At the r2SCAN meta-GGA level, Ge4Ir6As4S9 (Cmc21) shows a V/N of 17.2 Å3/atom.
According to r2SCAN meta-GGA, SrLuTcH<sub>6</sub> (R3m, no. 160) has a net spin moment of 0.00 μ_B/atom.
At the r2SCAN, from the optical spectrum level, BiSb2Te (R-3m) shows a free-carrier plasma energy of 10.42 eV.
At the r2SCAN meta-GGA level, Sc<sub>2</sub>SnC (P6<sub>3</sub>/mmc, no. 194) shows an electrical resistivity of a square nanowire 8 nm wide at 300 K (r2SCAN) of 34.9 micro-ohm cm.
At the r2SCAN, of the electrons alone, at long wavelengths level, CsBeP (C2/m) shows a refr. index of 2.273 and a birefringence magnitude of 0.487.
According to strained cells' levels (r2SCAN, without spin-orbit coupling), NaScS<sub>2</sub> (Fd-3m, no. 227) (temperature: 300, bands: hse06, carriers: holes, doping: 19) has a hole deformation potential Ξ<sub>h</sub> of 1.2 eV.
According to HSE06 hybrid DFT, LiZnNb<sub>3</sub>O<sub>9</sub> (P3c1, no. 158) has a theoretical E<sub>gap</sub> of 4.63 eV.
According to r2SCAN meta-GGA, TiMo (Pm-3m) has a crystal density of 7.62 g/cm^3, a cohesive energy E<sub>c</sub> of 5.16 eV/atom and a density of states at the Fermi level of 1.81 per eV per atom.